Calculations on a pair made of an Al vacancy and Hf at the Al position in α-Al2O3 (charge 0, spin 1, about C1 symmetry, nucleus: Hf with 6 O at 1.90 to 2.25 Å, part of the defect, 3.48 Å from the atom with the most spin) with HSE06 hybrid DFT yield a N↑ − N↓ in the atom's Voronoi cell of -0.001 electrons and an atomic d spin population ρd (PAW sphere) of -0.001 electrons.
With DD-PBE0 on HSE06 geometries, we obtain for a pair made of Ti at the Zr position and Si at the Zr position in m-ZrO2 (charge -1, spin 1/2, about C1 symmetry, nucleus: Zr with 7 O at 2.06 to 2.29 Å, 3.34 Å from the atom with the most spin) a N↑ − N↓ in the atom's Voronoi cell of 0.004 electrons.
Calculations on a pair made of a C-on-Si antisite and Al at the Si position in beta-SiC (3C polytype, charge 0, spin 1/2, about Cs symmetry, nucleus: Si with 4 C at 1.86 to 1.94 Å, 1.94 Å from the atom with the most spin, mean of 2 alike) with PBEsol on HSE06 geometries yield a N↑ − N↓ in the atom's Voronoi cell of 0.008 electrons.
With HSE06 hybrid DFT, we obtain for Ba on Hf's site next to Sn on Hf's site in monoclinic HfO2 [P21/c] (charge -1, spin 1/2, about C1 symmetry, nucleus: Sn with 6 O at 1.99 to 2.15 Å, part of the defect, 2.91 Å from the atom with the most spin) a N↑ − N↓ in the atom's Voronoi cell of -0.004 electrons, a Ns↑ − Ns↓ in the atom's PAW sphere of -0.003 electrons, an integrated p spin density inside the atomic PAW sphere of -0.004 electrons and a f-projected spin magnetization within the atom's PAW sphere of 0.001 electrons.
Calculations on Zn at the La position in A-La2O3 (charge -2, spin 1/2, about Cs symmetry, nucleus: La with 7 O at 2.39 to 2.73 Å, 5.54 Å from the atom with the most spin) with r²SCAN on HSE06 geometries (remark: this charge is never the stable one) yield a N↑ − N↓ in the atom's Voronoi cell of 0.004 electrons.
Calculations on Se on P's site next to a vacancy of In in zinc-blende InP [F-43m] (charge -1, spin 1/2, about Cs symmetry, nucleus: In with 4 P at 2.53 to 2.60 Å, 6.39 Å from the atom with the most spin, mean of 2 alike) with HSE06 hybrid DFT yield a N↑ − N↓ in the atom's Voronoi cell of 0.006 electrons, a Ns↑ − Ns↓ in the atom's PAW sphere of 0.001 electrons, an integrated p spin density inside the atomic PAW sphere of 0.005 electrons and an atomic d spin population ρd (PAW sphere) of 0.001 electrons.
With PBEsol on HSE06 geometries, we obtain for C on O's site next to W on Hf's site in HfZrO4 [Pc] (polar orthorhombic phase, Hf and Zr in alternate (001) planes, charge +1, spin 1/2, on the O site with 2 Hf and 1 Zr at a mean 2.11 Å, about C1 symmetry, nucleus: Hf with 6 O at 2.03 to 2.23 Å and 1 C at 2.36 Å, 2.36 Å from the atom with the most spin) (remark: this charge is never the stable one) a N↑ − N↓ in the atom's Voronoi cell of -0.002 electrons.
With DD-PBE0 on HSE06 geometries, we obtain for Au on Si's site next to interstitial Cr in diamond cubic Si [Fd-3m] (charge +1, spin 1, about C3v symmetry, nucleus: Si with 4 Si at 2.34 to 2.41 Å and 1 Cr at 2.50 Å, 2.5 Å from the atom with the most spin, mean of 3 alike) (remark: may be spin-contaminated) a N↑ − N↓ in the atom's Voronoi cell of 0.042 electrons.
With PBEsol on HSE06 geometries, we obtain for a pair made of substitutional N and substitutional C in diamond-cubic Ge [#227] (at the measured lattice, charge -2, spin 1/2, about C1 symmetry, nucleus: Ge with 3 Ge at 2.49 to 2.54 Å, 3.22 Å from the atom with the most spin) (remark: probably depends on the cell's size) a N↑ − N↓ in the atom's Voronoi cell of 0.102 electrons.
With r²SCAN on HSE06 geometries, we obtain for a pair made of substitutional Sn and substitutional Be in cubic diamond (C) (charge -1, spin 1/2, about C3v symmetry, nucleus: Sn with 6 C at 1.93 to 2.46 Å and 1 Be at 1.96 Å, part of the defect, 1.96 Å from the atom with the most spin) a N↑ − N↓ in the atom's Voronoi cell of 0.194 electrons.
Calculations on Si on Hf's site next to Si on Hf's site in HfSiO4 [I41/amd] (charge +1, spin 1/2, about C1 symmetry, nucleus: Hf with 8 O at 1.98 to 2.35 Å, 2.35 Å from the atom with the most spin) with PBEsol on HSE06 geometries yield a N↑ − N↓ in the atom's Voronoi cell of -0.007 electrons.
With PBEsol on HSE06 geometries, we obtain for a pair made of Zr at the Al position and Be at the Al position in wurtzite AlN (charge +1, spin 1/2, about C1 symmetry, nucleus: Zr with 5 N at 2.02 to 2.90 Å, part of the defect, 3.79 Å from the atom with the most spin) a N↑ − N↓ in the atom's Voronoi cell of 0.000 electrons.
Calculations on a pair made of Sn at the Si position and Ge at the Si position in alpha-quartz SiO2 [#154] (charge -1, spin 1/2, about C1 symmetry, nucleus: Si with 4 O at 1.58 to 1.63 Å, 3.34 Å from the atom with the most spin) with r²SCAN on HSE06 geometries (remark: a lower, rearranged state exists) yield a N↑ − N↓ in the atom's Voronoi cell of 0.003 electrons.
With HSE06 hybrid DFT, we obtain for Pt at the Ge position in tetragonal GeO2 (charge +1, spin 1/2, about D2h symmetry, nucleus: Ge with 6 O at 1.85 to 1.92 Å, 2.94 Å from the atom with the most spin, mean of 2 alike) a N↑ − N↓ in the atom's Voronoi cell of -0.001 electrons, a Ns↑ − Ns↓ in the atom's PAW sphere of -0.001 electrons and an integrated p spin density inside the atomic PAW sphere of -0.001 electrons.
Calculations on a pair made of Sb at the Si position and P at the Ge position in zinc-blende Si0.5Ge0.5 [#216] (an ordered alloy, charge +1, spin 1/2, about C3v symmetry, nucleus: Si with 4 Ge at 2.38 to 2.40 Å, 6.44 Å from the atom with the most spin, mean of 3 alike) with PBEsol on HSE06 geometries yield a N↑ − N↓ in the atom's Voronoi cell of 0.020 electrons.
Calculations on a P-on-Ga antisite in 3C-GaP (charge -1, spin 1/2, about C3v symmetry, nucleus: P with 3 P at 2.29 to 2.30 Å, part of the defect and with the most spin) with HSE06 hybrid DFT yield a N↑ − N↓ in the atom's Voronoi cell of 0.285 electrons, a Ns↑ − Ns↓ in the atom's PAW sphere of 0.092 electrons, an integrated p spin density inside the atomic PAW sphere of 0.120 electrons and an atomic d spin population ρd (PAW sphere) of 0.004 electrons.
Calculations on a pair made of a Si-on-N antisite and a Si-on-N antisite in β-Si3N4 (charge -1, spin 1/2, on the N site with 3 Si at a mean 1.73 Å and the N site with 3 Si at a mean 1.73 Å, about C1 symmetry, nucleus: Si with 4 Si at 2.17 to 2.25 Å, part of the defect, 2.17 Å from the atom with the most spin) with r²SCAN on HSE06 geometries (remark: this charge is never the stable one) yield a N↑ − N↓ in the atom's Voronoi cell of 0.034 electrons.
With HSE06 hybrid DFT, we obtain for Ni at the Y position in bixbyite Y2O3 (charge 0, spin 1/2, on the Y site with 6 O at a mean 2.28 Å, about Ci symmetry, nucleus: Y with 6 O at 2.24 to 2.34 Å, 3.4 Å from the atom with the most spin, mean of 2 alike) a N↑ − N↓ in the atom's Voronoi cell of 0.002 electrons and an atomic d spin population ρd (PAW sphere) of 0.002 electrons.
Calculations on a pair made of Mn at the Ga position and Al at the Ga position in wurtzite GaN (charge -1, spin 5/2, about C1 symmetry, nucleus: Mn with 4 N at 2.07 to 2.08 Å, part of the defect and with the most spin) with HSE06 hybrid DFT yield a N↑ − N↓ in the atom's Voronoi cell of 4.567 electrons, a Ns↑ − Ns↓ in the atom's PAW sphere of 0.028 electrons, an integrated p spin density inside the atomic PAW sphere of 0.071 electrons and an atomic d spin population ρd (PAW sphere) of 4.303 electrons.
With r²SCAN on HSE06 geometries, we obtain for Tc at the Ti position in tetragonal TiSrO3 (charge -1, spin 1, about C2h symmetry, nucleus: Tc with 6 O at 1.98 to 2.02 Å, part of the defect and with the most spin) (remark: some of the distortion may be the host's own) a N↑ − N↓ in the atom's Voronoi cell of 1.696 electrons.